Crystal; System; Theory; Remark; Shortest adsorbate–surface O–Al distance [Å]
NO adsorbed on the bare (111) facet of Al; undissociated, 0.91 molecules/nm²; RPBE; at best metastable, as a reacted form is lower in r2SCAN+rVV10; 1.80